DFT results

HSE06-D3(BJ)//r2SCAN+rVV10 run on (100) silicon with a 2×1 dimer reconstruction and every dimer atom singly Cl-terminated, etch step (*Si)2(*SiCl)SiCl + HCl(g) → (*Si)2SiCl2 + *SiHCl (HCl breaking the Si-Si dimer bond; doped with P; P in place of a subsurface Si, two bonds from the site), periodic slab with a lateral area of 1.18 nm² (remark: a state is metallic, and so sensitive to the k-mesh; its electronic state is in doubt; its k-points omit Γ, so the gap may be too wide) finished: calculated band gap of the thin slab before the reaction step, including surface states = 0.00 eV, calculated thin-slab energy gap at the reaction saddle point, taking surface states into account = 0.00 eV
r2SCAN+rVV10 run on amorphous SiO2 with an areal fluorine density of 4.1 atoms/nm², etch step (*O)2SiF2 + H(g) → (*O)SiHF2 + *O• (H• breaking the Si-O back bond, from the Si side), site with one Si having initial d(Si–F) = 1.56, 1.58 Å and d(Si–O) = 1.60, 1.61 Å, breaking the 1.60 Å bond, cell area 1.45 nm² (remark: one edge is a state of the slab's back; one patch of a glass that a learned potential made; one site of one small amorphous model; the surface is metastable, as it has a lower form) finished: calculated band gap of the thin slab before the reaction step, including surface states = 6.49 eV, calculated thin-slab energy gap at the reaction saddle point, taking surface states into account = 0.44 eV, calculated Eg of the thin slab with adsorbed products, surface states included = 1.87 eV
r2SCAN+rVV10 run on a-Si3N4 (4.3 F nm⁻², 4.3 NH nm⁻²), etch step (*N)SiF3 + HF(g) + NH3(g) → *NH + NH3(g) + SiF4(g) (HF breaking the last Si-N back bond, with NH3 as the proton's relay; once the site has reacted with 2 HF), initial coordination shell of the reacting Si: 3 F at 1.57, 1.58 and 1.58 Å plus 1 N at 1.67 Å, scissile bond 1.67 Å, supercell area 1.16 nm² (remark: its edge-sharing tetrahedra may be unusually reactive; one patch of a glass that a learned potential made; one site of one small amorphous model; the surface is metastable, as it has a lower form) finished: calculated electronic band gap of the thin slab model at the end of the step, including surface states, with any evolved gas removed = 4.21 eV
r2SCAN+rVV10 run on (2×1) Si0.5Ge0.5(100) with one chlorine atom chemisorbed on each atom of the surface dimers, etch step Cl2(g) → Cl (on the site's neighbour Ge and the site's own Ge) + Cl (on the site's own Ge), with the surface's Ge-Ge parted (the first reaction of Cl2 near the Ge-Si back bond of (*Ge)(*Si)GeCl2; once the site has reacted with 1 Cl2), at a site with one Ge that starts bonded to Cl at 2.18, Cl at 2.27, Si at 2.44 and Ge at 2.52 Å, 1.22 nm² cell (remark: includes the strain of a crowded layer; its k-points omit Γ, so the gap may be too wide; one random arrangement of the alloy) finished: calculated band gap of the thin slab before the reaction step, including surface states = 1.43 eV, calculated thin-slab energy gap at the reaction saddle point, taking surface states into account = 1.07 eV, calculated Eg of the thin slab with adsorbed products, surface states included = 1.54 eV